First-principles data

Task: estimate the r2SCAN meta-GGA result for DyMnSi (No. 62) (remark: 4f moments left out).
Answer: net spin moment 0.00 μ_B/atom

Q: What does r2SCAN, against HSE06's band edges give for a H$_{i}$ center in BaCu$_{2}$S$_{2}$ (No. 12)?
A: The donor level below the CBM is 1.12 eV, the acceptor level of interstitial hydrogen above the valence-band maximum is 0.56 eV and the deepest defect level measured from the nearest band edge is 0.56 eV.

Q: What does the study of doping limits (r2SCAN+rVV10, against HSE06's band edges) give for TlLuS$_{2}$ (No. 194)?
A: The E$_{pin}$(p-type) − E$_{VBM}$ is -1.18 eV and the n-type Fermi-level limit below E$_{C}$ is 0.31 eV.

Q: What does DFT (PBE) give for ZrHgCd2 (Cmcm)?
A: The crystallographic density D$_{x}$ is 10.00 g/cm^3, the energy relative to the most stable decomposition products is 1 meV atom⁻¹, the energy of cohesion is 2.07 eV atom⁻¹ and the density of states at the Fermi level is 0.59 per eV per atom.